Computed values

compound & space group & system & functional & remark & result \\
\hline
ilmenite-type CuVO$_{3}$ & R$\bar{3}$ & $\mathrm{Bi_{V}}$ center, 1 out of 8 & DFT (PBEsol) & - & total spin magnetic moment of the cell 2 Bohr magnetons; maximum local spin moment 0.260 Bohr magnetons \\
elpasolite-type K$_{2}$LiFeF$_{6}$ & Fm$\bar{3}$m & $\mathrm{O_{F}}$ center, 1 out of 24 & r2SCAN+rVV10 & - & total spin magnetic moment of the cell 19 Bohr magnetons; maximum local spin moment 4.156 Bohr magnetons \\
LaAuBi & P63/mmc & neutral Au vacancy, 36-atom cell & HSE06 hybrid DFT & doubtful & total spin magnetic moment of the cell 0.000 Bohr magnetons; maximum local spin moment 0.000 Bohr magnetons \\
Mg$_{3}$Cd$_{2}$Zn$_{3}$S$_{8}$ & Pm & $\mathrm{Ga_{Mg}}$ center (site 3 of 3), 1 out of 6 & r2SCAN+D4 & doubtful: the moment doesn't fit the electron count, so bands are partly filled on this k-mesh & total spin magnetic moment of the cell 0.704 Bohr magnetons; maximum local spin moment 0.181 Bohr magnetons \\
Co$_{2}$Pt$_{2}$Ni$_{3}$ & R3m & $\mathrm{Cu_{Ni}}$ center (site 2 of 3), x_Cu = 8.33% & DFT (PBEsol) & doubtful: differences from other cells or methods may come from unequal k-meshes, smearings or other settings & total spin magnetic moment of the cell 22.8 Bohr magnetons \\
H$_{4}$CdCN$_{2}$OCl$_{2}$ & P$\bar{1}$ & $\mathrm{Se_{Cl}}$ center (2-fold site), 1 out of 8 & r2SCAN+D3(BJ) & - & total spin magnetic moment of the cell 1 Bohr magnetons; maximum local spin moment 0.483 Bohr magnetons \\
SrCaAl$_{4}$O$_{8}$ & Imm2 & $\mathrm{Al_{i}}^{0}$ center, 42-atom supercell & MS1 & - & total spin magnetic moment of the cell 1 Bohr magnetons; maximum local spin moment 0.114 Bohr magnetons \\
Fe-langasite Sr$_{3}$Fe$_{3}$Si$_{2}$NbO$_{14}$ & - & $\mathrm{Al_{Si}}$ center, 1 out of 6 & r2SCAN meta-GGA & not the ground state & total spin magnetic moment of the cell 44 Bohr magnetons; maximum local spin moment 3.854 Bohr magnetons \\
8H-CdI2 & P3m1 & Se substituting for I (site 2 of 8), 1 in 24 & r2SCAN+D3(BJ) & - & total spin magnetic moment of the cell 1 Bohr magnetons; maximum local spin moment 0.564 Bohr magnetons \\
zinc metagermanate ilmenite & - & $\mathrm{Nb_{Ge}}$ center, x_Nb = 12.5% & DFT (PBEsol) & doubtful & total spin magnetic moment of the cell 0.481 Bohr magnetons; maximum local spin moment 0.233 Bohr magnetons \\
BZO & I4/mcm & $\mathrm{Re_{Zr}}$ center, 1 out of 6 & Hartree-Fock & - & total spin magnetic moment of the cell 3 Bohr magnetons; maximum local spin moment 2.061 Bohr magnetons \\
SnSi$_{2}$N$_{4}$ & Cc & $\mathrm{O_{N}}$ center (site 2 of 4), 1 out of 16 & DFT (PBEsol) & - & total spin magnetic moment of the cell 0.943 Bohr magnetons; maximum local spin moment 0.258 Bohr magnetons \\
CeSeH & P6$_{3}$/mmc & $\mathrm{I_{Se}}$ center, 1 out of 8 & PBEsol+SOC & - & total spin magnetic moment of the cell 8.207 Bohr magnetons; maximum local spin moment 0.902 Bohr magnetons; magnitude of the largest atomic orbital magnetic moment 0.822 Bohr magnetons \\
Ba4PBiO & I4mm & neutral P vacancy, 35-atom cell & vdW-DF & doubtful & total spin magnetic moment of the cell 0.000 Bohr magnetons; maximum local spin moment 0.000 Bohr magnetons \\
RbKFe$_{2}$Se$_{4}$ & C2 & $\mathrm{Ni_{Fe}}$ center (site 2 of 2), 1 out of 8 & r2SCAN+rVV10 & - & total spin magnetic moment of the cell 2 Bohr magnetons; maximum local spin moment 3.388 Bohr magnetons \\
Bi$_{2}$S$_{3}$O$_{12}$ & C2/c & $\mathrm{P_{O}}$ center (site 3 of 6), 1 out of 24 & optB86b-vdW & - & total spin magnetic moment of the cell 1.001 Bohr magnetons; maximum local spin moment 0.383 Bohr magnetons \\
Cs2PbCrCl6 & I4/m & Sb substituting for Pb, 1 in 4 & HISS & - & total spin magnetic moment of the cell 17 Bohr magnetons; maximum local spin moment 3.740 Bohr magnetons \\
In$_{2}$Al$_{4}$P$_{3}$Sb$_{3}$ & P3m1 & $\mathrm{Zn_{In}}$ center (next to 3 P and 1 Sb), 1 out of 8 & vdW-DF & doubtful & total spin magnetic moment of the cell 0.000 Bohr magnetons; maximum local spin moment 0.000 Bohr magnetons \\
Ca$_{6}$ZrSe$_{8}$ & Fm$\bar{3}$m & $\mathrm{H_{i}}^{0}$ center, 30-atom supercell & DFT-LDA & doubtful & total spin magnetic moment of the cell 0.000 Bohr magnetons; maximum local spin moment 0.000 Bohr magnetons \\
H$_{2}$MnAsO$_{5}$ & C2/c & $\mathrm{V_{As}}^{0}$ center, 36-atom supercell & DFT-LDA & not the ground state & total spin magnetic moment of the cell 11 Bohr magnetons; maximum local spin moment 2.864 Bohr magnetons \\
V2O3F3 & P1 & Mo substituting for V (site 1 of 4), 1 in 12 & DFT (PBEsol) & - & total spin magnetic moment of the cell 7 Bohr magnetons; maximum local spin moment 0.698 Bohr magnetons \\
beta-cristobalite silicon dioxide & I$\bar{4}$2d & $\mathrm{Nb_{Si}}$ center, 1 out of 16 & r2SCAN meta-GGA & - & total spin magnetic moment of the cell 1 Bohr magnetons \\
CaTi2O4-type magnesium aluminum oxide & - & $\mathrm{Ti_{Al}}$ center, 1 out of 12 & DFT-LDA & - & total spin magnetic moment of the cell 1 Bohr magnetons; maximum local spin moment 0.966 Bohr magnetons \\
Ga$_{4}$Al$_{2}$P$_{3}$Sb$_{3}$ & P3m1 & $\mathrm{V_{Ga}}^{0}$ center (site 2 of 4), 36-atom supercell & DFT (PBEsol) & doubtful & total spin magnetic moment of the cell 0.318 Bohr magnetons; maximum local spin moment 0.044 Bohr magnetons \\
CsMnCl3 & Pm-3m & neutral H interstitial, 30-atom cell & r2SCAN+rVV10 & - & total spin magnetic moment of the cell 1 Bohr magnetons; maximum local spin moment 4.514 Bohr magnetons \\
GeS$_{2}$O$_{8}$ & C2/m & $\mathrm{Li_{i}}^{0}$ center, 33-atom supercell & PBEsol+SOC & - & total spin magnetic moment of the cell 0.998 Bohr magnetons; maximum local spin moment 0.365 Bohr magnetons; magnitude of the largest atomic orbital magnetic moment 0.000 Bohr magnetons \\
Ta2O5 & Cmmm & Gd substituting for Ta, 1 in 12 & DFT (PBEsol) & - & total spin magnetic moment of the cell 5.002 Bohr magnetons; maximum local spin moment 6.643 Bohr magnetons \\
zinc-blende InAs & F-43m & W substituting for In, 1 in 16 & SCAN+rVV10 & doubtful & total spin magnetic moment of the cell 1.074 Bohr magnetons; maximum local spin moment 0.737 Bohr magnetons \\
Hf3Zr2S9Se & P3m1 & neutral S vacancy (site 2 of 9), 45-atom cell & r2SCAN+D3(BJ) & - & total spin magnetic moment of the cell 1.953 Bohr magnetons; maximum local spin moment 0.307 Bohr magnetons \\
MgAl2GeN4 & Pm & neutral Mg-on-Ge antisite, 32-atom cell & PBEsol+SOC & - & total spin magnetic moment of the cell 1.999 Bohr magnetons; maximum local spin moment 0.586 Bohr magnetons; magnitude of the largest atomic orbital magnetic moment 0.002 Bohr magnetons \\
MgGeP2O8 & C2/m & neutral Ge vacancy, 48-atom cell & DFT (PBEsol) & - & total spin magnetic moment of the cell 0.000 Bohr magnetons; maximum local spin moment 0.424 Bohr magnetons \\
Rb$_{2}$OsF$_{6}$ & P$\bar{3}$m1 & $\mathrm{V_{Rb}}^{0}$ center, 27-atom supercell & HSE06 hybrid DFT & - & total spin magnetic moment of the cell 7 Bohr magnetons; average DOS within approximately ±0.4 eV of the Fermi level 0.158 states/eV per atom; DOS spin polarization near E$_{F}$ -100 % \\